Calculated properties

## rock salt ZnO with S on 8.33% of the anion sites, stress-free, Zn48O44S4 cell
r²SCAN+rVV10 results
mean Zn charge state from Bader partitioning, positive for electron loss: 1.31 e
mean O charge state from Bader partitioning, positive for electron loss: -1.33 e
mean S charge state from Bader partitioning, positive for electron loss: -1.03 e